Simulation summary

With HSE06 hybrid DFT, we obtain for HfTaNbWC₄ in Cm, no. 8 a volume of 11 Å³ per atom.
Calculations on a neutral Ru vacancy in KRuO3 in R-3 (70-atom cell) with DFT (PBEsol) yield a density of states within about 0.4 eV of the Fermi level of 0.497 states/eV per atom.
With DFT (PBEsol), we obtain for the (010) face of La₅Ag₄ in C2/m, no. 12 (slab thickness = 6.0 Å) a surface energy of 0.9 J/m².
With HSE06 hybrid DFT, we obtain for BeCd2Hg2S5 in P1 an energy of mixing from BeCd4S5 and BeHg4S5 in the I-4 structure of -0.234 meV/atom.
With HSEsol, we obtain for Cl_C in Zr₂C in C2/m, no. 12 (1/12 substitution) a density of states within about 0.4 eV of the Fermi level of 0.501 states/eV per atom.
Calculations on FePd₂Ni₅ in Pbam, no. 55 with DFT (PBEsol) yield a density of states within about 0.4 eV of the Fermi level of 1.175 states/eV per atom, a spin polarisation near the Fermi level of -54.78 % and a largest spin moment on one atom of 2.960 μB.
With HSE06 hybrid DFT, we obtain for Hg substituting for Cu in Sr2CuZn2Sb3 in P63/mmc (1 in 6) a theoretical gap between filled and empty levels of 0.000 eV.
Calculations on the (110) surface of CoNiAs in F-43m (3.8 Å film) with DFT-LDA (remark: doubtful: it includes the strain energy of another functional's geometry) yield a surface energy of 1.7 J/m².
Calculations on neutral Ti_Zr in HfZr₂Ti₂N₅ in Immm, no. 71 (periodic cell with 50 atoms) with r2SCAN meta-GGA yield a density of states within about 0.4 eV of the Fermi level of 0.411 states/eV per atom.
With HSE06 hybrid DFT, we obtain for the (11-20) surface of CoAg2Cu in R3m (6.8 Å film) a net magnetic moment of 0.5 μB per atom.
Calculations on the (112̄0) face of hexagonal CsVCl₃ in P6₃/mmc, no. 194 (slab thickness = 10.8 Å) with PBEsol+DMFT (remark: not the ground state) yield a largest lasting moment of a d shell in the paramagnet of 2.953 μB and a largest instantaneous moment of a d shell of 3.029 μB.
Calculations on neutral V_Cd (site 4 of 6) in Cd₆SeTe₅ in P3m1, no. 156 (periodic cell with 36 atoms) with r2SCAN meta-GGA (remark: doubtful: the moment doesn't fit the electron count, so bands are partly filled on this k-mesh) yield a net spin moment of the cell of 1.292 μB and a largest spin moment on one atom of 0.168 μB.
With HSE06 hybrid DFT, we obtain for GaAl3As2PBi in Cm a mean distance from P to its 4 nearest neighbours of 2.425 Å and a mean distance from As to its 4 nearest neighbours of 2.489 Å.
Calculations on neutral Ca_In in CaCu₄In in F4̄3m, no. 216 (24-atom supercell, elemental reference states) with PET-OMat-S (machine-learned potential) yield a formation energy of 0.6 eV.
Calculations on Ta₄Nb₂TiC₇ in Cm, no. 8 with r2SCAN+rVV10+SOC yield a density of states within about 0.4 eV of the Fermi level of 0.334 states/eV per atom.
With r2SCAN meta-GGA, we obtain for Hg_Al (site 2 of 2) in ZnAl₂Te₄ in I4̄, no. 82 (1/10 substitution) a lattice constant a of 6.025 Å, a lattice constant c of 12.01 Å, a mean distance from the doped site to its 4 nearest neighbours of 2.817 Å and a change in volume per atom of 0.293 %.
Calculations on the (001) surface of NiCuTe in P4/nmm (5.8 Å film) with HSE03 yield a theoretical band gap of 0.0 eV.
With PET-OMat-S (machine-learned potential), we obtain for the (110) face of zircon-type PrCrO₄ (slab thickness = 7.7 Å) a surface energy of 0.6 J/m².
With DFT (PBEsol), we obtain for In₆AlGaAs₂Sb₆ in Cm, no. 8 a density of 5.474 g/cm³, a mean distance to the nearest neighbour of 2.691 Å, a lattice constant a of 29.33 Å, a lattice constant b of 4.474 Å, a lattice constant c of 7.732 Å and a β of the conventional cell of 94.96 °.
Calculations on Bi_S (site 4 of 4) in Cd₄HgS₄Se in P1, no. 1 (1/12 substitution) with HSE06 hybrid DFT (remark: doubtful: it includes the strain energy of another functional's geometry) yield a substitution energy of 2.6 eV.
Calculations on Sn₄Ge₄SeTe₇ in P1, no. 1 with r2SCAN meta-GGA yield a lattice constant a of 4.307 Å, a lattice constant b of 7.500 Å and a lattice constant c of 15.23 Å.
Calculations on neutral Cᵢ in TaFePt₁₄ in P4/mmm, no. 123 (periodic cell with 32 atoms) with DFT-LDA yield a density of states within about 0.4 eV of the Fermi level of 0.897 states/eV per atom, a spin polarisation near the Fermi level of -4.10 %, a net spin moment of the cell of 8.269 μB and a largest spin moment on one atom of 3.195 μB.
With TM, we obtain for a sheet of ordered HfSe₁.₂₅Te₀.₇₅ in Pm, no. 6 (1L) an electron affinity of 4.9 eV.
With MN15-L, we obtain for Pd₃AuSn₂Sb₆ in R3̄, no. 148 a density of states within about 0.4 eV of the Fermi level of 0.430 states/eV per atom.
Calculations on the (001) surface of VTaO4 in P21/c (10.0 Å film) with r2SCAN meta-GGA yield a largest spin moment on one atom of 1.661 μB.
Calculations on ScAsTe in P4/nmm, no. 129 with HSE06 hybrid DFT (remark: doubtful: it includes the strain energy of another functional's geometry) yield a formation energy of -1.1 eV per atom.
With PET-OMAD-S (machine-learned potential), we obtain for PdZn₅ in P6̄2m, no. 189 a volume of 14 Å³ per atom.
With HSE06 hybrid DFT, we obtain for a sheet of SnTe in Pnma, no. 62 (1L) an electron affinity of 3.2 eV. Experimentally, SnTe (cubic, Fm-3m) has an electron affinity of 4.5 eV (298 K).
With HSE06 hybrid DFT, we obtain for Cu_Zn in Mg₂ZnSSe₂ in Cmc2₁, no. 36 (1/8 substitution) a theoretical widest gap near the Fermi level of 2.171 eV, a theoretical gap between filled and empty levels of 1.114 eV, a net spin moment of the cell of 1 μB and a largest spin moment on one atom of 0.520 μB.
Calculations on neutral Fᵢ in double perovskite Rb₂NaInF₆ (periodic cell with 30 atoms) with r2SCAN meta-GGA yield a largest shift of a host atom of 0.916 Å.
With HSE06 hybrid DFT, we obtain for neutral Ir_Ca in CaIrSn₃ in I4mm, no. 107 (25-atom supercell, elemental reference states) (remark: doubtful: it includes the strain energy of another functional's geometry) a formation energy of 2.7 eV.
With DFT (PBEsol), we obtain for VCo₄Al₅ in P4/mmm, no. 123 a volume of 12 Å³ per atom.